{"formula": "AsFeNi", "sg": "P-62m", "xc": "LDA", "net magnetic moment [μB per atom]": 0.4}
{"formula": "Cr4LaSe8", "sg": "R-3m", "case": "in the ferromagnetic phase", "xc": "PBEsol", "net magnetic moment [μB per atom]": 0.8}
{"formula": "AgFe2Ga3", "sg": "P4/mmm", "case": "keeping the Fe2AgAl3 lattice", "xc": "r2SCAN", "net magnetic moment [μB per atom]": 0.6}
{"formula": "CuSnO2", "sg": "C2/m", "case": "-1.5% biaxial strain in the (010) plane", "xc": "HSE12", "net magnetic moment [μB per atom]": 0.0}
{"formula": "CuFeO3Pb2S", "sg": "P4/nmm", "xc": "PBEsol", "remark": "doubtful: a reported test of magnetic order or of stability may not show what is said of it", "net magnetic moment [μB per atom]": 0.5}
{"formula": "Ag2Si2U", "sg": "P4/nmm", "xc": "mBEEF", "net magnetic moment [μB per atom]": 0.5}
{"formula": "GaMnRhRu", "sg": "R3m", "case": "under an applied pressure of 3 GPa", "xc": "HSE06", "net magnetic moment [μB per atom]": 0.0}
{"formula": "CaMnO3", "sg": "Pm-3m", "xc": "r²SCAN+rVV10", "remark": "not the ground state", "net magnetic moment [μB per atom]": 0.6}
{"formula": "CHf4N4V", "sg": "I4mm", "xc": "HSE06", "net magnetic moment [μB per atom]": 0.2}
{"formula": "CrIr6V", "sg": "P4/mmm", "xc": "HSE06", "net magnetic moment [μB per atom]": 0.2}
{"formula": "CrF6Tl", "sg": "R-3", "xc": "LDA", "net magnetic moment [μB per atom]": 0.4}
{"formula": "AlB2-type B2Pu", "sg": "P6/mmm", "case": "uniaxial [0001] strain of +1%", "xc": "PBEsol", "remark": "not the ground state", "net magnetic moment [μB per atom]": 1.3}
{"formula": "Pt2Se8TaV", "sg": "P-1", "xc": "HISS", "net magnetic moment [μB per atom]": 0.2}
{"formula": "Co4NNi4", "sg": "I4/mmm", "case": "uniaxial [001] strain of +3.6%", "xc": "PBEsol+SOC", "net magnetic moment [μB per atom]": 0.8}
{"formula": "CrCuO3SSr2", "sg": "Pmmn", "case": "parallel spin alignment", "xc": "TASK", "net magnetic moment [μB per atom]": 0.4}
{"formula": "MnN", "sg": "I4/mmm", "case": "(001) in-plane biaxial strain of +2%, no out-of-plane cell relaxation", "xc": "HSE12", "net magnetic moment [μB per atom]": 0.0}
{"formula": "MnFe5Ga2", "sg": "I4/mmm", "xc": "PBEsol+SOC", "net magnetic moment [μB per atom]": 1.4}
{"formula": "Al3Co2Fe2Si", "sg": "P4/mmm", "case": "uniaxial [001] strain of -1%", "xc": "PBEsol", "net magnetic moment [μB per atom]": 0.1}
{"formula": "FeMg3O4", "sg": "Cmmm", "xc": "N12-SX", "remark": "not the ground state", "net magnetic moment [μB per atom]": 0.0}
{"formula": "LiLa2RuO6", "sg": "P21/c", "case": "-2.4% biaxial strain in the (001) plane", "xc": "PBEsol", "net magnetic moment [μB per atom]": 0.3}
{"formula": "K3MoTe4", "sg": "I-43m", "xc": "r2SCAN", "net magnetic moment [μB per atom]": 0.1}
{"formula": "MgSe4V2", "sg": "Fd-3m", "xc": "LAK", "net magnetic moment [μB per atom]": 0.6}
{"formula": "ReSe2Te2V", "sg": "P-6m2", "case": "keeping the MoReSe2Te2 lattice", "xc": "r2SCAN", "net magnetic moment [μB per atom]": 0.3}
{"formula": "Mn4Fe2Pd2CoNi3", "sg": "I4mm", "xc": "r²SCAN-L", "net magnetic moment [μB per atom]": 2.1}
{"formula": "AlFe7N2", "sg": "P4/mmm", "xc": "SCAN", "net magnetic moment [μB per atom]": 1.7}
{"formula": "MnPd2Al4", "sg": "R-3m", "case": "spins ferromagnetic", "xc": "LDA", "net magnetic moment [μB per atom]": 0.2}
{"formula": "Cr2Ge4SeTe5", "sg": "C2/m", "xc": "r2SCAN", "net magnetic moment [μB per atom]": 0.7}
{"formula": "Sr2CuSb2O8", "sg": "C2/m", "case": "on the lattice of Sr2CuP2O8", "xc": "PBEsol0", "net magnetic moment [μB per atom]": 0.1}
{"formula": "Fe5MnPt4", "sg": "P4/mmm", "xc": "PBEsol", "net magnetic moment [μB per atom]": 1.8}
{"formula": "C4TaTi2V3", "sg": "P-3m1", "case": "under an applied pressure of 4 GPa", "xc": "mBEEF", "net magnetic moment [μB per atom]": 0.3}
{"formula": "CaMnPH", "sg": "P63mc", "case": "on the lattice of CaCdPH", "xc": "HSE06", "net magnetic moment [μB per atom]": 1.2}
{"formula": "Mn2Pt2PdNi", "sg": "P4mm", "xc": "LDA", "remark": "doubtful: it relaxed to a cell whose proportions differ from the given one's by over 8%", "net magnetic moment [μB per atom]": 0.6}